Pb3Cd2Se5 (space group C2/m), -1% biaxial strain in the (001) plane
functional: PBEsol
computed minimum direct band gap: 0.847 eV

hafnium zirconate (HfZrO4) (space group I-4m2, #119)
functional: RPBE
V/N: 14.6 Å³ per atom

Na4AgF3Br2 (space group Immm, #71)
functional: r2SCAN
remark: doubtful: it includes the strain energy of another functional's geometry
ΔEf: -2.06 eV/atom

PtCu3 (space group Pm-3m, #221)
functional: PBEsol
V/N: 12.4 Å³ per atom

SnMgS2 (space group I4mm, #107)
functional: LDA+SOC
remark: doubtful
electron band mass: 0.22 m0

Sr2CdTeO6 (space group C2/m, #12)
functional: PBEsol
remark: doubtful
direction-averaged hole mass mh (harmonic mean): 1.450 m0

Ba3Ta2VO9 (space group P-3m1, #164)
functional: PBE+U
net magnetization: 0.20 μ_B/atom

CuSn4 (space group Ccce, #68)
functional: PET-MAD-S 1.6 (machine-learned potential)
remark: doubtful
V/N: 24.9 Å³ per atom

Pb3Ti2S7 (space group I4/mmm)
functional: r2SCAN
density of states N(E) averaged over approximately EF ± 0.4 eV: 0.107 states/eV per atom

HfTiO4 (space group P21), -2.25% biaxial strain in the (001) plane, other dimensions held
functional: PBEsol
nearest-neighbor distance averaged over all atoms: 1.964 Å
min. Hf–1NN distance: 1.992 Å
d_max from Hf to its first coordination shell: 2.175 Å

L11 NiCu, at 1.5 GPa
functional: PBE
V/N: 11.2 Å³ per atom

Ca2WTeO8 (space group I-4, #82), -3% biaxial strain in the (100) plane
functional: PBEsol
V/N: 12.5 Å³ per atom